Calculated properties

r2SCAN meta-GGA run on copper on Si sites in the tetragonal WSi₂(110) / N-terminated TiN(111) coincidence interface, solute occupying the most open Si site, one per 0.71 nm², surface cells matched 4:9, rotated by 0.2°, TiN strained 1.2% and 0.4% (remark: not checked against measurements; an idealized interface, with no sites tried inside the TiN) finished: segregation energy E_seg (zero: solute substituting in bulk WSi₂, negative: bound) = 0.08 eV
PBEsol ΔSCF on r²SCAN+rVV10 geometries run on clean Ru(0001), C atom (bonded to H and 2 C, and to 3 Ru of the surface; one of 2 alike) of intact adsorbed NiCp2, areal coverage of 0.99 per square nanometer (remark: its lab check passed, but had no case like this; partly dissociated, with a bond stretched by over 18%) finished: C 1s BE (vs. E_F, one-point calibration to experiment) = 284.74 eV
r²SCAN+rVV10 run on vitreous Si₄O₅N₂, reaction Si-O + HBr → Si-Br + H-O of one molecule with one Si-O bond, for one representative 1.64 Å Si–O bond, attacked Si coordinated by 3 O and 1 N, leaving O by 2 Si, Si–O–Si angle 117° (remark: barely checked against measurements; a learned potential made the glass; probably about 0.2 eV too low, to judge by coupled cluster on molecules) finished: E_TS (vs. free gas + empty glass) = 2.36 eV, E_a (from the molecule's lowest state next to the bond) = 1.03 eV
DFT (PBEsol) run on Pca2₁ ZrO₂ with 12.5% Ti on the cation sites, on a (001) polar-phase template at +2% epitaxial strain, in its own energetically favored orientation, one Zr₂₈Ti₄O₆₄ quasirandom configuration (remark: not checked against measurements) finished: energy relative to the polar o-phase (Pca2_1) film = -10.6 meV per formula unit